Computed values

| Compound | Case | Method | Remark | Result |
|---|---|---|---|---|
| amorphous HfO2 with 6.7 OH per nm² | tetrakis(dimethylamido)hafnium adsorbed on a full inhibitor layer of butyl(dimethylamino)dimethylsilane (bound by SiMe2(nBu)(NMe2) + H* → SiC6H15* + C2H7N; 2.5 per nm²), less one molecule per cell,, 1.19 nm² cell | ωB97M-V//r²SCAN+rVV10 | not checked against measurements; includes a rearrangement of the surface; one patch of a glass that a learned potential made | molecular adsorption energy (negative if bound) -0.85 eV |
| bare TiN(100) slab | reaction Y(MeCp)3 → Y(MeCp)2* + MeCp* (Y(MeCp)3 = tris(methylcyclopentadienyl)yttrium) at a full inhibitor layer of aniline (bound by aniline → C6H6N* + ½ H2; 4.5 per nm²), less one molecule per cell,, 10 Pa gas pressure, 1.78 nm² cell | transition-state theory on optB88-vdW//r²SCAN+rVV10 | not checked against measurements; a surface atom is drawn up, over an unknown barrier; from a constrained structure, not a true saddle; the final products' energy is unknown; with estimated vibrations | log10 of the net rate per site in s⁻¹, ignoring competing reactions (150 °C) -75.6; log10 of the net rate per site in s⁻¹, ignoring competing reactions (250 °C) -61.6; log10 of the net rate per site in s⁻¹, ignoring competing reactions (350 °C) -52.1 |
| β-Si3N4(0001) with 6.0 OH and 6.0 NH per nm², carrying the product of O-H* + Ru(PhEt)(Et-chd) → O-Ru(PhEt)(Et-chd·H)* | reaction Ru(PhEt)(Et-chd·H)* + H2 → Ru(Et-chd·H)(H2)* + PhEt (with further changes of bonds), 10 Pa gas pressure, 1.50 nm² cell | transition-state theory on r²SCAN+rVV10 | not checked against measurements; a lower path may exist; from a constrained structure, not a true saddle; other bonds change too; the ligand could probably leave far faster unaided; the slab has a lower form; with estimated vibrations | log10 of the net rate per site in s⁻¹, ignoring competing reactions (150 °C) -10.1; log10 of the net rate per site in s⁻¹, ignoring competing reactions (250 °C) -7.6; log10 of the net rate per site in s⁻¹, ignoring competing reactions (350 °C) -5.9; log10 of the net rate per site in s⁻¹, ignoring competing reactions (450 °C) -4.7 |
| Mo native oxide, modeled as a-MoO3 with 4.1 OH/nm² | reaction O-H* + Ru(tmm)(CO)3 → O-Ru(CO)3(tmm·H)* (Ru(tmm)(CO)3 = tricarbonyl(trimethylenemethane)ruthenium) at a full inhibitor layer of ethanol (bound by EtOH + OH* → C2H5O* + H2O; 3.4 per nm²), less one molecule per cell,, in-plane cell area 1.46 nm² | HSE06-D3(BJ)//r²SCAN+rVV10 | not checked against measurements; one patch of a glass that a learned potential made | reaction energy (from the separated reactants to the adsorbed products) -1.04 eV |
| hydroxylated m-ZrO2(-111) surface (4.5 bridging OH/nm²) | reaction O-H* + Zr(NMe2)4 → O-Zr(NMe2)3* + HNMe2 (Zr(NMe2)4 = tetrakis(dimethylamido)zirconium) at a full inhibitor layer of butanethiol (bound by BuSH + OH* → C4H9S* + H2O; 3.0 per nm²), less one molecule per cell,, in-plane cell area 1.33 nm² | rev-vdW-DF2//r²SCAN+rVV10 | not checked against measurements; an unconfirmed saddle; other bonds change too | transition-state energy (relative to the separated reactants) -0.78 eV; activation barrier (from the adsorbed state) 0.38 eV; shift of the transition-state energy by the inhibitor (inhibited less uninhibited surface, each at its best site) 1.22 eV |
| α-cristobalite SiO2(101) with 4.9 NH2 per nm² | reaction Mo(CO)6 → Mo(CO)5* + CO, 1.63 nm² cell, gas at 10 Pa | transition-state theory on r²SCAN+rVV10 | this method missed its lab check on sticking probabilities; the slab has a lower form; the surface is metastable, as it has a lower form | Arrhenius activation energy of the reaction from the adsorbed state (250 °C) 1.10 eV; log10 of the prefactor of the reaction from the adsorbed state in s⁻¹ (250 °C) 12.7; log10 of the rate constant of the reaction from the adsorbed state in s⁻¹ (250 °C) 2.1; log10 of the reverse rate constant in s⁻¹ (250 °C) 6.1; log10 of the reaction probability per collision (250 °C) -10.6 |
| bare Ir(111) | reaction [C4H9S]* + HfCl4 → Cl* + [C4H9S]HfCl3 at a full inhibitor layer of butanethiol (bound by BuSH → C4H9S* + ½ H2; 5.7 per nm²), 1.59 nm² cell | r²SCAN+rVV10 | - | Bader charge of the reacting Ir atom at the transition state 0.07 e; Bader charge of the reacting S atom at the transition state -0.41 e; Bader charge of the reacting Hf atom at the transition state 2.25 e; Bader charge of the reacting Cl atom at the transition state -0.47 e |
| disordered RuO2 layer on Ru(0001), with 3.8 OH per nm² (a model of ruthenium's native oxide), carrying the product of O-H* + RuO4 → O-RuO3(OH)* | reaction RuO3(OH)* + H2 → RuHO2(OH)2*, in-plane cell area 1.57 nm² | r²SCAN+rVV10 | not checked against measurements; one patch of a glass that a learned potential made; the reference surface relaxed to a lower form; the surface rearranged as it relaxed | activation barrier (from the adsorbed state) 1.15 eV; transition-state energy (relative to the separated reactants) 1.01 eV |
| bare (0001) face of ruthenium | H2O adsorbed on a full inhibitor layer of chlorotrimethylsilane (bound by SiMe3Cl → SiC3H8Cl* + ½ H2; 2.5 per nm²), in-plane cell area 1.57 nm² | rev-vdW-DF2//r²SCAN+rVV10 | r2SCAN+rVV10 missed its lab check on layers' densities and losses; includes a rearrangement of the surface; some of the layer's molecules broke further as it was packed | molecular adsorption energy (negative if bound) -0.44 eV |
| bare (110) face of tungsten | reaction Hf(MeCp)2Me(OMe) → Hf(MeCp)2(OMe)* + Me* (Hf(MeCp)2Me(OMe) = methoxo(methyl)bis(methylcyclopentadienyl)hafnium) at a full inhibitor layer of aniline (bound by aniline → C6H6N* + ½ H2; 2.7 per nm²), in-plane cell area 1.48 nm² | r²SCAN+rVV10 | not checked against measurements; from a constrained structure, not a true saddle; its electronic state is in doubt | transition-state energy (relative to the separated reactants) 2.39 eV; activation barrier (from the adsorbed state) 3.39 eV; shift of the transition-state energy by the inhibitor (inhibited less uninhibited surface, each at its best site) 5.47 eV |
| amorphous Al2O3 with 7.2×10¹⁴ OH/cm² | reaction O-H* + MoO2(acac)2 → O-MoO2(acac)* + Hacac (MoO2(acac)2 = bis(acetylacetonato)dioxomolybdenum) at a full inhibitor layer of bis(dimethylamino)dimethylsilane (bound by SiMe2(NMe2)2 + H* → SiC4H12N* + C2H7N; 1.8 per nm²), less one molecule per cell,, in-plane cell area 1.11 nm² | optB88-vdW//r²SCAN+rVV10 | not checked against measurements; one patch of a glass that a learned potential made; the slab has a lower form | reaction energy (from the separated reactants to the adsorbed products) -1.90 eV; reaction energy (from the separated reactants to the separated products) -0.94 eV |
| bare NiAl(110) slab | bis(ethylcyclopentadienyl)ruthenium adsorbed on a full inhibitor layer of butanethiol (bound by BuSH → C4H9S* + ½ H2; 6.5 per nm²), 10 Pa gas pressure, 0.92 nm² cell | transition-state theory on optB88-vdW//r²SCAN+rVV10 | not checked against measurements; crowded by its periodic images; with estimated vibrations | log10 of the equilibrium fractional coverage by the intact molecule, ignoring reactions (250 °C) -5.9 |
| bare Cu(111) | reaction Ru(PhEt)(Et-chd) → Ru(PhEt)* + Et-chd* (Ru(PhEt)(Et-chd) = (1-ethyl-1,4-cyclohexadiene)(ethylbenzene)ruthenium) at a full inhibitor layer of butanethiol (bound by BuSH → C4H9S* + ½ H2; 6.1 per nm²), 1.48 nm² cell, gas at 10 Pa | transition-state theory on r²SCAN+rVV10 | not checked against measurements; a structure isn't fully relaxed; a surface atom is drawn up, over an unknown barrier; from a constrained structure, not a true saddle; its electronic state is in doubt; the final products' energy is unknown; with estimated vibrations | log10 of the net rate per site in s⁻¹, ignoring competing reactions (150 °C) -53.6; log10 of the net rate per site in s⁻¹, ignoring competing reactions (250 °C) -43.2; log10 of the net rate per site in s⁻¹, ignoring competing reactions (350 °C) -36.2 |
| bare Mo(110) | reaction [C8H17O3P]H* + MoO2Cl2 → [C8H17O3P]MoOCl2(OH)* at a full inhibitor layer of octylphosphonic acid (bound by OctPO3H2 → PC8H18O3* + ½ H2; 5.9 per nm²), less one molecule per cell,, 1.54 nm² cell | rev-vdW-DF2//r²SCAN+rVV10 | not checked against measurements; other bonds change too; the reference layer relaxed to a lower form | reaction energy (from the separated reactants to the adsorbed products) -0.23 eV |
| bare (111) face of rhodium | reaction Ru(tmm)(CO)3 → C7H5O3Ru* + H* (by C-H scission; Ru(tmm)(CO)3 = tricarbonyl(trimethylenemethane)ruthenium) at a full inhibitor layer of aniline (bound by aniline → C6H6N* + ½ H2; 3.0 per nm²), in-plane cell area 0.99 nm² | rev-vdW-DF2//r²SCAN+rVV10 | not checked against measurements; its electronic state is in doubt; r2SCAN+rVV10's magnetism here may be an artefact | transition-state energy (relative to the separated reactants) 1.35 eV; activation barrier (from the adsorbed state) 2.00 eV; shift of the transition-state energy by the inhibitor (inhibited less uninhibited surface, each at its best site) 4.22 eV; reaction energy (from the separated reactants to the adsorbed products) 0.99 eV |
| Si(100)-(2×1), with one H on each dimer atom, carrying the product of Si-H* + Ru(tmm)(CO)3 → Si-Ru(CO)3(tmm·H)* | H2 adsorbed, in-plane cell area 1.18 nm² | HSE06-D3(BJ)//r²SCAN+rVV10 | not checked against measurements; the precursor's own reaction is doubtful | molecular adsorption energy (negative if bound) -0.05 eV |
| amorphous TiO2 with 4.1 OH per nm², carrying the product of O-H* + Mo(PhEt)2 → O-Mo(PhEt)(PhEt·H)* | reaction Mo(PhEt)(PhEt·H)* + H2 → MoH(PhEt)(PhEt·H)* + H* (with that H on an atom that held the fragment), 1.46 nm² cell | optB88-vdW//r²SCAN+rVV10 | not checked against measurements; a product has no bond to the surface, and might desorb; one patch of a glass that a learned potential made; other bonds change too; the precursor's own reaction is doubtful | reaction energy (from the separated reactants to the adsorbed products) 0.18 eV |